crystal & space group & case & theory & remark & result \\
\hline
WVS4 & P-6m2 & P substituting for S (next to 3 W), 25% P & PBE+D3(BJ) & - & DOS within ~0.4 eV of EF 0.628 states/eV per atom; near-EF spin polarization -10.99 %; net spin magnetization integrated over the cell 0.831 Bohr magnetons; largest atomic spin magnetic moment 0.722 Bohr magnetons \\
C3 In1 Nb4 & P6_3/mmc, hexagonal & - & LDA & - & DOS within ~0.4 eV of EF 0.272 states/eV per atom \\
Ga1 In1 Sb2 & Cm, monoclinic & Te_Sb (next to 1 Ga and 3 In), under +2% of biaxial strain in the (11-20) plane ({110} on the underlying cubic axes), 1 in 18 & PBEsol & - & DOS within ~0.4 eV of EF 0.114 states/eV per atom \\
Ag1 P4 Ti1 Zn3 & P-43m, cubic & - & r2SCAN+SOC & doubtful & DOS within ~0.4 eV of EF 0.376 states/eV per atom \\
Ag3 In1 & C2/m, monoclinic & - & r2SCAN+D3(BJ) & - & DOS within ~0.4 eV of EF 0.268 states/eV per atom \\
Cd3ZnO4 & Pmmm & - & PBE & - & DOS within ~0.4 eV of EF 0.039 states/eV per atom \\
Ir1 Ni1 Pt2 Si4 & Pm, monoclinic & - & r2SCAN & - & DOS within ~0.4 eV of EF 0.249 states/eV per atom \\
hcp elemental iron & P6_3/mmc, hexagonal & - & r2SCAN+rVV10 & doubtful & DOS within ~0.4 eV of EF 1.230 states/eV per atom \\
AlB2-type TiB2 & P6/mmm & neutral B vacancy, 24-atom cell & PBEsol & - & DOS within ~0.4 eV of EF 0.263 states/eV per atom \\
Hf2 N4 Nb1 Ti1 & Pmn2_1, orthorhombic & Na_Hf (site 2 of 2), 25% Na & r2SCAN+rVV10 & - & DOS within ~0.4 eV of EF 0.243 states/eV per atom \\
CoPtNi & P3m1 & - & WC & - & DOS within ~0.4 eV of EF 1.168 states/eV per atom; near-EF spin polarization -64.91 %; largest atomic spin magnetic moment 1.804 Bohr magnetons \\
Pt4 S1 Se6 Te1 & Pm, monoclinic & - & rev-vdW-DF2 & - & DOS within ~0.4 eV of EF 0.275 states/eV per atom \\
Nb1 Si6 Ta2 & C222, orthorhombic & neutral Vac_Nb, 36-atom cell & optB88-vdW & - & DOS within ~0.4 eV of EF 0.303 states/eV per atom \\
N4 Nb1 Ta3 & Pm, monoclinic & Zr_Ta (site 1 of 3), 16.7% Zr & PBEsol & - & DOS within ~0.4 eV of EF 0.322 states/eV per atom \\
Mo1 N2 Ti1 & Pmm2, orthorhombic & neutral Vac_Ti, 32-atom cell & r2SCAN & - & DOS within ~0.4 eV of EF 0.244 states/eV per atom \\
TaNb5N6 & P-6 & - & SCAN & doubtful & DOS within ~0.4 eV of EF 0.131 states/eV per atom \\
elemental ruthenium & Im-3m, cubic & - & RPBE & - & DOS within ~0.4 eV of EF 2.054 states/eV per atom \\
As1 Pt1 & P6_3/mmc, hexagonal & Ge_As, 25% Ge & PBEsol & - & DOS within ~0.4 eV of EF 0.438 states/eV per atom \\
Li7 Sn2 & Cmmm, orthorhombic & - & r2SCAN & - & DOS within ~0.4 eV of EF 0.142 states/eV per atom \\
C1 N1 Nb1 Ta1 & Pmm2, orthorhombic & Ge_C (next to 2 Nb and 4 Ta), 1 in 8 & r2SCAN+SOC & - & DOS within ~0.4 eV of EF 0.518 states/eV per atom \\
Al4 Cu1 Ti1 & I4/mmm, tetragonal & Ge_Al, 1 in 16 & PBEsol & doubtful & DOS within ~0.4 eV of EF 0.671 states/eV per atom \\
Mo2 Nb1 S8 W1 & Pmm2, orthorhombic & neutral W_i, 24-atom cell & GFN1-xTB (tight binding) & - & DOS within ~0.4 eV of EF 0.312 states/eV per atom \\
Ge2 Si1 Sn1 & P6_3mc, hexagonal & under +0.8% of biaxial strain in the (0001) plane (on the ordered crystal's own axes) & LDA (VWN) & - & DOS within ~0.4 eV of EF 0.088 states/eV per atom \\
C1 N1 Zr2 & P4/mmm, tetragonal & neutral N_C, 32-atom cell & PBEsol & - & DOS within ~0.4 eV of EF 0.260 states/eV per atom \\